r²SCAN+rVV10 gives BuNH2 adsorbed on Si(100)-(2×1), with one OH and one H on each dimer, and every OH on the same side of the row (adsorbed without dissociation, 0.85/nm²) an O-H(surf)···N hydrogen bond length (shortest, H···N) of 1.59 angstrom.
r²SCAN+rVV10 predicts that tBuCOOH adsorbed on α-cristobalite SiO2(101) with 4.9 single silanols per nm² (adsorbed without dissociation, 0.61/nm²) has an O-H(surf)···O hydrogen bond length (shortest, H···O) of 1.68 angstrom, a largest change in C-O bond length on adsorption of -0.043 angstrom and a largest change in O-H bond length on adsorption of 0.025 angstrom.
r²SCAN+rVV10 predicts that BuOH adsorbed on TiN(111), with a full layer of O in the places of the next N, and H on one O in three (adsorbed without dissociation, 1.08/nm²) (remark: an idealized termination) has an O-H(surf)···O hydrogen bond length (shortest, H···O) of 1.66 angstrom, a largest change in C-O bond length on adsorption of 0.014 angstrom and a largest change in O-H bond length on adsorption of 0.012 angstrom.
r²SCAN+rVV10 predicts that SiH2(NHtBu)2 adsorbed on 4H-SiC(0001), with one OH on each top Si atom (coverage 0.56 per nm², intact) (remark: an idealized termination) has a N-H(ads)···O hydrogen bond length (shortest, H···O) of 2.29 angstrom.
r²SCAN+rVV10 predicts that atomic Cl adsorbed on β-Si3N4(0001) with 6.0 Si-H and 6.0 NH per nm² (coverage of 0.67 nm⁻²) (remark: the gap nearly closes, so it's sensitive to the cell and method) has a N-H(surf)···Cl hydrogen bond length (shortest, H···Cl) of 2.28 angstrom.
r²SCAN+rVV10 predicts that OH adsorbed on hydroxylated α-Al2O3(0001), with 15.3 bridging OH per nm² (adsorbed without dissociation, 0.73/nm²) (remark: at best metastable, as a reacted form is lower in r2SCAN+rVV10) has a H-bond distance (shortest), adsorbate O-H donor, H···O acceptor of 1.65 angstrom and a largest change in O-H bond length on adsorption of 0.035 angstrom.
r²SCAN+rVV10 gives H2S adsorbed on Ge(100)-(2×1), with one OH and one H on each dimer, and every OH on the same side of the row (coverage 0.78 per nm², intact) a S-H(ads)···O hydrogen bond length (shortest, H···O) of 1.91 angstrom and a largest change in S-H bond length on adsorption of 0.020 angstrom.
r²SCAN+rVV10 predicts that SiMe3F adsorbed on hydroxylated anatase TiO2(001), with 4.7 terminal OH per nm² (adsorbed without dissociation, 0.78/nm²) (remark: the real surface's reconstruction is left out) has an O-H(surf)···F hydrogen bond length (shortest, H···F) of 1.81 angstrom and a largest change in Si-F bond length on adsorption of 0.026 angstrom.
r²SCAN+rVV10 gives NH$_{3}$ adsorption complex on hydroxylated wz-ZnO(10-10) (3.0 terminal OH/nm², 3.0 bridging OH/nm², 3.0 H$_{2}$O/nm²) (adsorbed without dissociation, 0.75/nm²) an O-H(surf)···N hydrogen bond length (shortest, H···N) of 1.59 angstrom and a largest change in N-H bond length on adsorption of 0.015 angstrom.